Computed values

calcium and tin co-doped zinc blende AlN, 4.17 at.% Ca and 4.17 at.% Sn on the cation sublattice, unstressed, disorder represented by a single Al₄₄Ca₂Sn₂N₄₈ quasirandom cell by r²SCAN (remark: not checked against measurements) → E − Ewz 61.2 meV per formula unit